substitutional gold on an molybdenum site in a-Mo$_2$C (arithmetic mean over sites) was studied in r2SCAN meta-GGA (remark: not checked against measurements; a learned potential made the glass; some hops differ from the host atom's; sites were chosen for an easy hop of the host's atom), where its defect-pair binding energy with a neighbouring V_Mo (positive: attractive, negative: repulsive) equals 0.38 eV.